First-principles data

an isolated pair of neutral Tc and Hf atoms, lowest electronic state found, relative to the separate atoms by scalar-relativistic LDA (remark: not checked against measurements) -> interaction energy ΔE_int at 0.35 Å 10318.5 eV, interaction energy ΔE_int at 0.4 Å 7054.5 eV, interaction energy ΔE_int at 0.45 Å 4930.7 eV, interaction energy ΔE_int at 0.5 Å 3458.6 eV, interaction energy ΔE_int at 0.6 Å 1811.5 eV, interaction energy ΔE_int at 0.7 Å 1022.3 eV
L12 Pt3Ag (space group Pm-3m) by PBEsol (remark: not checked against measurements) -> G/A (ballistic) across (001) 1.11 ×10¹⁵ S/m², G/A (ballistic) across (110) 1.10 ×10¹⁵ S/m², G/A (ballistic) across (111) 1.08 ×10¹⁵ S/m², ballistic conductance per area, mean over all planes 1.11 ×10¹⁵ S/m²
gas-phase reaction GaCpMe2 → GaCpMe + Me by ωB97M-V//PBE0-D3(BJ) (remark: not checked against measurements) -> bond dissociation enthalpy (BDE) at 298 K 306.4 kJ mol⁻¹, Gibbs free energy change of the reaction at 298 K and 1 bar 257 kJ mol⁻¹, Gibbs free energy change of the reaction at 500 K and 1 bar 223 kJ mol⁻¹, Gibbs free energy change of the reaction at 700 K and 1 bar 190 kJ mol⁻¹
dissociative attachment process e + AsO2F → O + AsOF⁻ in the gas phase by r2SCAN-D4//ωB97X-D3(BJ) (remark: not checked against measurements) -> thermochemical threshold at 0 K 1.41 eV
H⁻ + PO2 dissociation channel of isolated PO2H⁻ by ωB97M-V//ωB97X-D3(BJ) (remark: not checked against measurements) -> dissociation energy at 0 K 3.84 eV
the reaction HCHO* → CH2* + O* on Ir(111) precovered with 13.6 F per nm², 1.03 nm² cell by rev-vdW-DF2 (remark: not checked against measurements) -> reaction energy for separately adsorbed reactants and products 1.37 eV
electron-induced dipolar dissociation of gaseous SiH(NH2)2 into SiH(NH2)⁺ and NH2⁻ by r2SCAN-D4//ωB97X-D3(BJ) (remark: not checked against measurements) -> thermochemical threshold at 0 K 10.60 eV
initially bare monoclinic HfO2(-111), after replacing 0.8 O per nm² by S, reaction O(surface) + H2S(g) → S(surface) + H2O(g), 1.31 nm² cell by HSE06//r2SCAN+rVV10 (remark: not checked against measurements) -> mean energy change of the reaction on going from zero to this coverage -0.51 eV
Si-N bond breaking by acid hydrolysis (H3O⁺ in water, Si3N4 cluster model Si(OH)2F-NHSiH3), 3 further explicit waters, etchant at 1 mol/L, associative path by LC-ωPBE-D3(BJ)/SMD//B3LYP-D4 (remark: this method missed its lab check; ωB97M-V's Si-N barriers are far below those from measured etch rates) -> largest free energy barrier at 25 °C measured from the reactants or any preceding minimum 53.4 kJ mol⁻¹, log10 of the per-bond transition state theory rate in s⁻¹ at 25 °C in 1 M etchant 3.4
the gas-phase dissociative ionization e⁻ + ZnFBr → ZnBr⁺ + F + 2 e⁻ by PBE0-D3(BJ)//ωB97X-D3(BJ) (remark: not checked against measurements) -> thermochemical threshold at 0 K 13.68 eV
otherwise clean Si(001) 2×1 surface with one C atom in the nearest equivalent outermost-layer site not bonded to the site, reaction SiH2* → SiH* + H* (decomposition of an adsorbed fragment; the group's H moves to a surface Si atom that is two bonds from its site) bridging the two atoms of one dimer (Si and Si), 2.36 nm² cell by HSE06-D3(BJ)//r2SCAN+rVV10 (remark: r2SCAN+rVV10 missed its lab check on barriers; the path was followed in a higher electronic state) -> E_a 1.23 eV, activation energy of the reverse reaction 1.09 eV
CsCl-type RuSi by PBEsol + Boltzmann transport with electron-phonon scattering (remark: the same calculation in r2SCAN missed its lab check on Hall coefficients for a constant mean free path; may not be converged) -> ordinary Hall effect (OHE) coefficient at 295 K (weak field, negative for electrons) 3.46 ×10⁻¹⁰ m³/C, μ_Hall (T = 295 K, e-ph scattering only) 84 cm2/V·s
a-InGaZnO (In:Ga:Zn = 1:3:2), Zn atom (bonded to 4 O at 1.92 to 2.08 Å), defect-free, quenched sample 3 by r²SCAN (remark: such values missed their lab check; a learned potential made the glass) -> ⁶⁷Zn quadrupolar coupling constant C_Q 17.3 MHz, quadrupolar asymmetry 0.68
cobalt silicide (CoSi2) (space group Fm-3m), isolated 1.23 nm thick (111) slab, 12 atomic layers, both faces Si-terminated and cut 0.77 Å above the next Co layer, with 8.2 F atoms/nm² adsorbed in an ordered layer on the top face by PBEsol on rescaled r2SCAN geometries (remark: not checked against measurements) -> surface binding energy per adsorbed F atom with respect to ½ F2 (negative if favourable, not ZPE-corrected) -3.89 eV
Br in place of one W atom 4.4 Å below the W(110) surface by rev-vdW-DF2 -> Δz of Br from the topmost clean-surface atoms (positive outward) -4.63 Å, Br displacement from the ideal lattice site 0.21 Å, nearest-neighbor Br–W distance 2.58 Å, Br Bader charge -0.57 e, maximum relaxation distance of any host atom 0.07 Å
gaseous Y(SH)2, name: bis(sulfanyl)yttrium by ωB97M-V//ωB97X-D3(BJ) -> change in cation energy upon geometry optimization from the neutral structure -0.19 eV, anion energy change on optimisation from the neutral molecule's geometry -0.15 eV
loss of one H atom from adsorbed MoO(C2H5)F3 to the Mo(110) surface, leaving MoO(C2H4)F3* and H* by optB88-vdW//rev-vdW-DF2 (remark: this method puts whole depositions too far uphill) -> reaction energy for separately adsorbed reactants and products -0.55 eV
thermal ALD recipe for Al3Ti on aluminum-terminated Al3Ti(110) with the dosing order Ti(CH3CH(CH3)O)4–AlCl3–H2, doses: 10 Pa for 2 s then 100 Pa for 10 s then 100 Pa for 10 s, with 5 s purges by a mean-field microkinetic model on optB88-vdW//rev-vdW-DF2 (worse than guessing on published processes) (remark: this model missed its lab check; the model has no sink for the precursor's carbon, so any that stays limits growth; saturation is unsure, as dense layers rebuild the surface; etching, with solid Al2O3 favoured; that may be false, as this functional puts deposition too far uphill; the amount may depend on the film's assumed reach) -> net number of Al atoms deposited per unit area per cycle at 300 °C -7.9 atoms/nm², net number of Ti atoms deposited per unit area per cycle at 300 °C -2.6 atoms/nm²
dissociative electron ionisation of an isolated ICN molecule into CI⁺, atomic nitrogen and 2 outgoing electrons, parent molecule: cyanogen iodide by r2SCAN-D4//ωB97X-D3(BJ) -> thermochemical threshold at 0 K 16.74 eV
CH3NC(CH3)NCH adsorbed on Co(0001) by optB88-vdW//rev-vdW-DF2 (remark: the same calculation in rev-vdW-DF2 missed its lab check) -> formation energy referenced to gas-phase CH4, NH3 and H2 3.88 eV
NiAs-type NiBi (space group P63/mmc) by HSE06 (remark: not checked against measurements) -> G/A (ballistic) across (0001) 0.777 ×10¹⁵ S/m², G/A (ballistic) across (10-10) 0.809 ×10¹⁵ S/m², G/A (ballistic) across (11-20) 0.834 ×10¹⁵ S/m², G/A (ballistic) across (10-11) 0.787 ×10¹⁵ S/m², ballistic conductance per area, mean over all planes 0.788 ×10¹⁵ S/m²
amorphous In-Ga-Zn oxide (In:Ga:Zn = 4:2:3), O atom (bonded to 4 In; 3.04 Å from the defect) at an O vacancy holding one H (charge -1; as H on metal; the missing O was bonded to 1 In, 1 Ga and 1 Zn; nearest metals Ga at 1.4 Å, In at 1.8 Å, Zn at 2.2 Å, In at 3.2 Å and Zn at 3.3 Å) by r²SCAN (remark: such values missed their lab check; a learned potential made the glass; it may ionize in a larger cell; metals trap two of the electrons, and in HSE06 such forms are almost never as stable as charge +1) -> ¹⁷O quadrupolar coupling constant C_Q -2.74 MHz, quadrupolar asymmetry 0.14
Ti-Rh compound Ti2Rh (space group I4/mmm), r2SCAN structure by r2SCAN + SOC + Boltzmann transport with a constant mean free path (remark: not checked against measurements) -> transverse ordinary magnetoresistance Δρ/ρ_0 (three-axis mean, B × mean free path = 100 T·nm) 0.44 %, transverse ordinary magnetoresistance Δρ/ρ_0 (three-axis mean, B × mean free path = 1000 T·nm) 19 %, longitudinal orbital magnetoresistance Δρ/ρ at Bℓ = 100 T nm, averaged over three axes 0.22 %, longitudinal orbital magnetoresistance Δρ/ρ at Bℓ = 1000 T nm, averaged over three axes 11 %
the gas-phase dissociative ionization e⁻ + Sn(iPr)(NMe2)3 → Sn(NMe2)3 + iPr⁺ + 2 e⁻ by PBE0-D3(BJ)//ωB97X-D3(BJ) (remark: not checked against measurements) -> thermochemical threshold at 0 K 9.53 eV
interstitial O near the a-Al2O3/a-InGaZnO4 interface, 2.3 Å into the amorphous InGaZnO4 from interface 1, bonded to 2 O at charge +2, bonded to 2 Ga + 1 Zn at charge -2 by HISS (remark: one site in one model; a metastable level in HSE06; includes a wider rearrangement of the stack; the defect moves or rebonds away from this site; not converged with the cell's size; the same calculation in HSE06 missed its lab check) -> trap energy E_T − E_V for the -1/-2 transition, with respect to the a-InGaZnO4 valence band 1.85 eV
reaction Ni(CH3C(CH2)CH3)(tmeda)Cl* → Ni(tmeda)Cl* + CH3C(CH2)CH3* on Al/Ni-terminated NiAl(110), tmeda: tetramethylethylenediamine by harmonic transition-state theory on rev-vdW-DF2 (remark: this method missed its lab check on barriers; further bonds break past the saddle) -> log₁₀ of the forward rate constant k_f (s⁻¹) at 200 °C 7.2, log₁₀ of the forward rate constant k_f (s⁻¹) at 300 °C 8.3, log₁₀ of the forward rate constant k_f (s⁻¹) at 400 °C 9.2, log10 of the reverse rate constant in s⁻¹ at 300 °C, per site at unit coverages -2.3
the reaction CH3NC(CH3)NCH2O* + O* → CH3NC(CH3)NCHO* + OH* on Cu(111) by r2SCAN+rVV10//rev-vdW-DF2 (remark: the same calculation in rev-vdW-DF2 missed its lab check) -> activation energy relative to the separately adsorbed reactants 0.97 eV
gas-phase dissociative electron attachment e⁻ + HfCl3(dmp) → HfCl2(dmp)⁻ + Cl, dmp: 3-dimethylaminopropyl by r2SCAN-D4//ωB97X-D3(BJ) (remark: not checked against measurements) -> thermochemical threshold at 0 K 4.92 eV
a-Ga-Zn-O (cation ratio Ga:Zn = 5:1), Ga atom (bonded to 4 O; 3.50 Å from the defect) at interstitial H (charge -1; as a hydroxyl; nearest metals Ga at 2.3 Å, Ga at 2.4 Å, Ga at 2.4 Å, Ga at 2.9 Å and Ga at 3.0 Å) by r²SCAN (remark: not checked against measurements; a learned potential made the glass; metals trap two of the electrons, and in HSE06 such forms are almost never as stable as charge +1; without the cell's charged background, about 0.2 eV higher per unit of positive charge; with the core hole its sign may differ) -> Ga 1s binding energy shift in the initial-state approximation, relative to the Ga mean in the pristine film -0.08 eV, initial-state contribution to the Ga 1s binding energy shift, referenced to the same atom with no defect present -0.02 eV
clean Si0.75Ge0.25(001)-2×1, band of the antisymmetric Si-Cl stretch of Cl bonded to Si (one mode per cell) at the reacting site after the step SiH2Cl2(g) → SiHCl2* + H* (at the two atoms of one dimer (bare Si and bare Si)), 2.4 nm² cell by PBEsol (remark: not checked against measurements; the product may have lower forms; rough, from few k-points) -> IR band intensity per simulation cell (sum over both field directions parallel to the surface) 110 km/mol
gaseous InCl2(NHEt) by PBE0-D3(BJ) -> R(In-Cl), central atom-ligand 2.315 Å, R(In-N), central atom-ligand 1.999 Å, IAO partial charge of the central In atom 1.03 e, q(In) of the central atom from Bader analysis 1.60 e
zincite (ZnO), vacant zinc site (Vac_Zn), charge -1, spin 1/2, about Cs symmetry, nucleus: Zn with 4 O at 1.96 to 1.99 Å, 3.55 Å from the atom with the most spin, mean of 2 alike by DD-PBE0 on HSE06 geometries -> C_Q(⁶⁷Zn) 3.64 MHz, spin density integrated over the atom's Voronoi cell -0.001 electrons